Calculated properties

single W adatom on In-substituted Ru(0001) (In in 1/4 of the top layer) by RPBE (remark: the same calculation in r2SCAN+rVV10 missed its lab check on metal adatoms; the added element's arrangement is assumed) -> adsorption energy referenced to the isolated gas-phase atom (negative if bound) -6.138 eV
amorphous gallium zinc oxide with an atomic Ga:Zn ratio of 5:1, Zn atom (neighbours O at 1.90, 1.91 and 1.99 Å; nearest metal Zn at 2.94 Å; 2.82 Å from the defect) at interstitial H (charge +1; as a hydroxyl; nearest metals Zn at 2.4 Å, Ga at 2.6 Å, Ga at 2.6 Å, Zn at 2.8 Å and Zn at 2.8 Å) by HSE06 ΔSCF on r2SCAN geometries (remark: not checked against measurements; a learned potential made the glass; without the cell's charged background, about 0.2 eV higher per unit of positive charge) -> ΔBE(Zn 2p) relative to the Zn mean in the defect-free film 0.68 eV
a shorted capacitor of polar (Pca21) Hf0.5Zr0.5O2 (111) between Pt(111) electrodes, 6 cation planes thick, ordered alloy, fcc Pt strained to fit the film, abrupt single-domain model, polarization counted from cubic fluorite, polarized from bottom to top, with one O vacancy in the outermost layer at the top interface, one per 45 Å², neutral cell, planes counted from the interface that the polarization points away from by r2SCAN+rVV10 (remark: not checked against measurements; an electrode reconstructed) -> band shift due to the defect at cation plane 1, relative to EF -0.05 eV, band shift due to the defect at cation plane 2, relative to EF -0.09 eV, band shift due to the defect at cation plane 3, relative to EF -0.12 eV, band shift due to the defect at cation plane 4, relative to EF -0.13 eV, band shift due to the defect at cation plane 5, relative to EF -0.15 eV, band shift due to the defect at cation plane 6, relative to EF -0.07 eV
amorphous SiO2 with 4.1 OH per nm², reaction MoF6 → MoF5* + F* at a full inhibitor layer of trimethoxy(propyl)silane (bound by Si(nPr)(OMe)3 + H* → SiC5H13O2* + CH4O; 2.8 per nm²), less one molecule per cell,, 1.45 nm² cell by r2SCAN+rVV10 (remark: an unconfirmed saddle; one patch of a glass that a learned potential made; the slab has a lower form) -> Bader charge of the reacting Si atom at the transition state 3.35 e, Bader charge of the reacting O atom at the transition state -1.30 e, Bader charge of the reacting Mo atom at the transition state 3.18 e, Bader charge of the reacting F atom at the transition state -0.73 e
a free-standing (100) film of 3 cation layers cut from polar orthorhombic (Pmn21) HfO2, indexed on a 3.4 × 5.1 × 3.8 Å cell, bare by r2SCAN+rVV10 (remark: not checked against measurements; it may have no barrier to the lower form; only metastable) -> mean bond length of surface oxygen with 2 cation neighbours 2.01 Å, average net atomic charge (Bader) of surface oxygen with 2 cation neighbors -1.26 e, mean bond length of surface oxygen with 3 cation neighbours 2.22 Å, average net atomic charge (Bader) of surface oxygen with 3 cation neighbors -1.33 e
amorphous In-Ga-Zn oxide (In:Ga:Zn = 2:3:1), Ga atom (bonded to 6 O; 3.35 Å from the defect) at interstitial H (charge -1; as H on metal; nearest metals In at 1.8 Å, In at 2.1 Å, Ga at 2.9 Å, In at 3.0 Å and Ga at 3.4 Å) by r2SCAN meta-GGA (remark: not checked against measurements; a learned potential made the glass; usually not the lowest form at this charge; without the cell's charged background, about 0.2 eV higher per unit of positive charge; with the core hole its sign may differ) -> initial-state chemical shift of the Ga 1s binding energy from its mean in the defect-free film -0.33 eV, initial-state gallium 1s core-electron binding energy minus that of the same atom without the defect -0.16 eV
P42/nmc ZrO2 containing 3.12 cation% Y, 3.12 cation% Sc and compensating vacancies on 1.56% of O sites, stress-free, one quasi-random Zr30YScO63 cell by r2SCAN+rVV10 (remark: this method missed its lab check) -> total energy relative to the ferroelectric orthorhombic phase (Pca21) 0.9 meV per formula unit
the reaction Ta(N(CH3)2)5(g) + 3 Al(CH3)3(g) → Al3Ta(s) + 5 CH3NCH2(g) + 2 C2H6(g) + 5 CH4(g) by ωB97M-V with measured sublimation enthalpies and rev-vdW-DF2's formation energy of the solid (remark: this method missed its lab check) -> reaction enthalpy at 298 K 1.27 eV
asymmetric 55.9° tilt grain boundary about [110], (-1 1 11)/(-7 7 5) in bcc Mo by r2SCAN meta-GGA -> largest interstitial void radius (void center to nearest nucleus) 2.20 Å
gaseous ScCl2(OiPr), name: dichloro(isopropoxo)scandium by ωB97M-V without VV10//ωB97X-D3(BJ) (remark: not checked against measurements) -> orientationally averaged static electronic polarizability 15.6 Å³
zinc-blende aluminum antimonide, interstitial sodium, with the pure elements as reservoirs by r2SCAN+rVV10 with HSE06 band edges (remark: a lower state may be missing; not checked against measurements) -> defect formation energy at mid-gap 0.20 eV, thermodynamically stable charge state at EF = E_VBM + Eg/2 1 e
gaseous c-C6H12, name: cyclohexane by binary-encounter-Bethe (BEB) theory on Hartree-Fock orbitals with an ωB97M-V threshold -> maximum total electron-impact ionization cross section 15.6 Å²
the gas-phase reaction CH3NHCH2CH2N(CH3)CH3 → CH3N(CH3)CH2CH2NCH2 + H2 by ωB97M(2)//PBE0-D3(BJ) (remark: not checked against measurements) -> ΔH_298K of reaction 101.7 kJ/mol
beta-Ga2O3 (C2/m), F on O's site, threefold (two octahedral Ga neighbors) O site, charge +1 by DFT (PBEsol) -> F self-force constant along the softest principal axis 3.5 eV/Å², on-site force constant of F along the intermediate principal axis 4.2 eV/Å², on-site force constant of F along the stiffest direction 10.8 eV/Å²
chlorine incorporated in place of oxygen in an amorphous oxide of In, Ga and Zn in the atomic ratio 3:1:1, at an O site originally bonded to Zn at 2.07 Å, In at 2.12 Å, In at 2.16 Å, In at 2.22 Å, Fermi level at the conduction band minimum, against ½Cl2 and ½O2 by HISS (remark: a learned potential made the glass; not checked against measurements; one site in one model; the ion has left its site, so it's more like an interstitial near a neutral vacancy) -> defect formation energy E^f[X^q] for q = -1 4.41 eV
NH2- and NH-covered beta-phase Si3N4(0001) (6.0 and 6.0 per nm², respectively), Al atom (bonded to 3 C, and to N of the surface) of intact adsorbed AlMe3, coverage 0.67 per nm² by r2SCAN ΔSCF on r2SCAN+rVV10 geometries (remark: its lab check passed, but had no case like this; its calibration, in a metal, may not carry over) -> Al 2p3/2 binding energy (referenced to the vacuum level of the adsorbate-free surface, calibrated to one measured line) 76.01 eV
an adlayer of atomic F on Si-terminated C49-TiSi2(021) (axes a < c < b), 1.36 nm² cell by rev-vdW-DF2 (remark: the surface itself rearranges; lies above a mixture of thinner and denser layers in rev-vdW-DF2) -> φ (coverage 7.4 nm⁻²) 5.94 eV, average Bader charge per adsorbate at a coverage of 7.4 nm⁻² -0.86 e
amorphous InGaZnO4 of low density (5.53 g/cm³), O atom (of a hydroxyl; neighbours Zn at 2.19 Å (which has 4 O), In at 2.20 Å (5 O), In at 2.28 Å (6 O); H at 0.971 Å; 0.97 Å from the defect) at an O vacancy holding two H (charge +2; as one H on metal and a hydroxyl; the missing O was bonded to 1 In and 2 Ga; nearest metals Ga at 1.7 Å, In at 2.2 Å, Ga at 2.5 Å, Zn at 3.0 Å and Ga at 3.5 Å) by LAK on r2SCAN geometries (remark: such values missed their lab check; a learned potential made the glass) -> NQCC C_Q for ¹⁷O -6.29 MHz, asymmetry parameter η of the electric field gradient tensor 0.72
gaseous AlH2(SH), name: dihydrido(sulfanyl)aluminium by ωB97M-V//ωB97X-D3(BJ) -> S 3p AO contribution to the ionized MO (vertical ionization) 91 %, Al 3p AO contribution to the ionized MO (vertical ionization) 7 %, RMS radius of the orbital vacated by vertical ionization 1.3 Å
decomposition of adsorbed SiClCH3 to adsorbed CH3 and adsorbed SiCl on Ni/Si-terminated NiSi(111) by harmonic transition-state theory on r2SCAN+rVV10//rev-vdW-DF2 (remark: the same calculation in rev-vdW-DF2 missed its lab check on barriers) -> 200 °C forward rate constant, log10(k/s⁻¹) 2.4, 300 °C forward rate constant, log10(k/s⁻¹) 4.1, 400 °C forward rate constant, log10(k/s⁻¹) 5.3, common logarithm of the rate constant of the back reaction in s⁻¹ per site, at 300 °C and unit coverages -4.5
dissociation of adsorbed CH2CCHCCH2 into CH2CCHCCH* and H* on Al-terminated RuAl(100) by optB88-vdW//rev-vdW-DF2 (remark: not checked against measurements) -> energy of reaction with all species adsorbed separately 0.42 eV
gas-phase dissociative ionization e⁻ + AlMe3(NHMe2) → AlMe2(NHMe2) + CH3⁺ + 2 e⁻ by r2SCAN-D4//ωB97X-D3(BJ) (remark: not checked against measurements) -> minimum energy thermochemically required for the reaction at 0 K 13.53 eV
otherwise H-covered Si(001)-2×1, with one C atom just under the site, reaction Ge2H6(g) → GeH3* + GeH3* (dissociative adsorption) at the two atoms of one dimer (bare Si and bare Si), 2.36 nm² cell by transition-state theory on RPBE//r2SCAN+rVV10 (remark: r2SCAN+rVV10 missed its lab check on barriers; a lower path may exist) -> log10(rate/s⁻¹) per free site from the gas at 1 Torr, 400 °C -8.9, log10(rate/s⁻¹) per free site from the gas at 1 Torr, 600 °C -6.5, log10(rate/s⁻¹) per free site from the gas at 1 Torr, 800 °C -5.0, log10(rate/s⁻¹) per free site from the gas at 1 Torr, 1000 °C -3.9
gas-phase bond cleavage in PtOBr2⁻ yielding PtBr2 + O⁻ by ωB97M-V//ωB97X-D3(BJ) (remark: not checked against measurements) -> reaction energy for dissociation at 0 K 4.81 eV
Langmuir–Hinshelwood step cyclo[CCH(O)CH2CH2CCHCH2CH](a) + O(a) → cyclo[CCH(O)CH2CH2CCHCHCH](a) + OH(a) over Rh(111) by RPBE//rev-vdW-DF2 (remark: not checked against measurements) -> energy of reaction with all species adsorbed separately -0.25 eV
a-InGaZnO (In:Ga:Zn = 2:1:1), In atom (bonded to 4 O at 2.01 to 2.13 Å), defect-free, quenched sample 1 by LAK on r2SCAN geometries (remark: such values missed their lab check, which had only other elements; a learned potential made the glass) -> ¹¹⁵In NMR quadrupolar coupling parameter C_Q 206 MHz
interstitially incorporated Al in amorphous Ta50Si20N30, relaxed from the largest voids, mean over sites by r2SCAN meta-GGA (remark: a learned potential made the glass) -> net Bader charge on Al at the saddle point of the lowest-barrier jump 1.62 e, Al Bader volume in the transition state for the lowest-barrier migration hop 7.3 Å³, magnetic moment of Al at the easiest hop's saddle 0.0 μB, first-neighbor distance of Al at the saddle of the hop with the lowest activation energy 2.04 Å
MgAl2O4 in the amorphous state, reaction Al-O + H2O → Al-OH + H-O of one molecule with one Al-O bond, at one 1.78 Å bond picked as typical, with the attacked Al bonded to 4 O, and the leaving O to 3 Al at angles of 112° and 117° to the bond by PBE0-D3(BJ) on r2SCAN+rVV10 geometries (remark: a learned potential made the glass; the attacked bond doesn't fully break) -> calculated Γ–Γ gap of the periodic cell in the product configuration 5.85 eV
gas-phase reaction of RhCl(CO)2 with H2 giving the oxidative-addition product RhH2Cl(CO)2 by r2SCAN-D4//ωB97X-D3(BJ) (remark: the same calculation in ωB97M-V missed its lab check on activation energies) -> 298 K enthalpy of the transition structure for elementary step 2 of 2 on the singlet PES relative to infinitely separated reactants -29.7 kJ/mol
aqueous Si–N cleavage in a silicon nitride cluster model (ring Si(NH2)2NH(SiH2NH)2, site Si(NH2)2-NH, etching species HF2⁻), 3 further explicit waters, etchant at 1 mol/L, associative path by ωB97M-V/C-PCM//B3LYP-D4 (remark: this method missed its lab check) -> Gibbs free energy of the product complex relative to the separated reactants at 25 °C -53.0 kJ/mol
charge-compensated Nd-doped tetragonal ZrO2 (P42/nmc) with Nd on 12.5% of cation sites and vacancies on 3.12% of O sites, stress-free, one quasi-random Zr28Nd4O62 cell by DFT (PBEsol) (remark: the same calculation in r2SCAN+rVV10 missed its lab check) -> mean static dielectric constant at fixed strain 36.6, minimum principal value of the static relative permittivity tensor at fixed strain 27.2, median principal value of the static relative permittivity tensor, constant strain 36.2, highest principal static relative permittivity at constant strain 46.4
a-InGaZnO (In:Ga:Zn = 5:1:3), O atom (bonded to 2 In and 2 Zn; 3.83 Å from the defect) at interstitial H (charge -1; as a hydroxyl; nearest metals Zn at 2.4 Å, Ga at 2.5 Å, In at 2.6 Å, In at 2.7 Å and In at 2.8 Å) by r2SCAN meta-GGA (remark: such values missed their lab check; a learned potential made the glass; metals trap two of the electrons, and in HSE06 such forms are almost never as stable as charge +1) -> NQCC C_Q for ¹⁷O 1.79 MHz, asymmetry parameter η of the electric field gradient tensor 0.78